First-principles data

When P on Hf's site in monoclinic HfO2 (space group P21/c) (charge -1, P relaxed off the site) is calculated with HSE06 hybrid DFT, the 7th shortest P···O contact distance among O atoms adjacent to P or to its initial position is 2.81 Å and the P–O stretching force constant for the 7th nearest O among the neighbors of P and of its initial site is -0.4 eV/Å².

We ran DFT (PBEsol) on a P_Ge center in argutite (GeO2) (charge +1) and found that its separation between the phosphorus atom and each of its 4 nearest oxygen atoms is 1.74 Å, its P–O stretching force constant for the 4 nearest O neighbors is 4.4 eV/Å², its d(P–O) for the 5th–6th nearest O atoms is 1.79 Å and its P–O stretching force constant for the 5th to 6th nearest O atoms is -0.4 eV/Å².